Simulation summary

HfPtS₆Zr [P3m1]
functional: r2SCAN+rVV10
E_form: -1.4 eV/atom

MgPbS₂ [C2/m]
functional: PET-OMAD-S (machine-learned potential)
E_form: -1.0 eV/atom

HfS₂Se₂Sn [C2/m]
functional: rVV10
E_form: -0.9 eV/atom

MgMoPt₆ [P4/mmm]
functional: r²SCAN
E_form: -0.5 eV/atom

LaLuS₂ [P4/mmm]
functional: HSE06
E_form: -2.1 eV/atom

PdTiZr [Cmcm]
functional: PET-OMat-S (machine-learned potential)
E_form: -0.4 eV/atom

As₂BaPd [Cmcm]
functional: r²SCAN
E_form: -0.9 eV/atom

VRu2Ga [Fm-3m]
functional: PBEsol
E_form: -0.5 eV/atom

B₆GaIn₂ [R3̄m]
functional: RPA@PBEsol
remark: doubtful: it includes the strain energy of another functional's geometry
E_form: 0.5 eV/atom

Ra3SrO4 [Cmmm]
functional: PBEsol
E_form: -2.4 eV/atom

BaBi₂CaZn [Cmc2₁]
functional: WC
remark: doubtful: it includes the strain energy of another functional's geometry
E_form: -0.7 eV/atom

Al₃BiIn₄P₆ [Cm]
functional: LDA
remark: doubtful: it includes the strain energy of another functional's geometry
E_form: -0.3 eV/atom